Simulation summary

crystal  space group  case  functional  result
Y3Sc4InN8  R3m  -  r2SCAN  cell length a 3.311 Å; unit cell dimension c 64.42 Å
hcp Fe  P63/mmc  -  r2SCAN  cell length a 2.433 Å; unit cell dimension c 3.847 Å
BaAl2Po4  #97  -  r2SCAN  cell length a 8.854 Å; unit cell dimension c 6.895 Å; density 6.312 g/cc; average distance from each atom to its closest neighbor 2.874 Å; Al–neighbour distance averaged over the 4 closest atoms 2.735 Å
RuB  #187  Zn_{Ru}, x_Zn = 12.5%  r2SCAN  cell length a 2.887 Å; unit cell dimension c 2.819 Å; average distance from the impurity site to the 6 nearest atoms 2.271 Å; relative change in volume per atom 1.201 %